When MgCaGe in Pnma is calculated with r²SCAN, the volume is 23 Å³/atom.
We ran GGA-PBEsol on InY₂N in Cmcm and found that its volume is 20 Å³/atom.